NaLi3B4C4 (space group P-6m2) by HSEsol => bulk modulus K 158 GPa
Hf2CrMn3 (space group R-3m) by r²SCAN+rVV10 (remark: doubtful) => average DOS within approximately ±0.4 eV of the Fermi level 0.674 states/eV per atom, spin polarization near the Fermi level -3.49 %, maximum local spin moment 2.745 μB